First-principles data

Zn$_3$Be$_3$Si$_5$GeAs$_{12}$ (No. 1) was studied in r2SCAN, where its average bond length from Ge to its 4 closest atoms equals 2.435 Å. ordered Si$_{0.625}$Ge$_{0.375}$O$_2$ (No. 1) was studied in r2SCAN, where its average bond length from Ge to its 4 closest atoms equals 1.735 Å.